Calculated properties

Mg₂NiAu₃Zn₁₀ (Cm, #8) / r2SCAN / ⟨dNN⟩ (Ni site, 11-fold coordination): 2.648 angstrom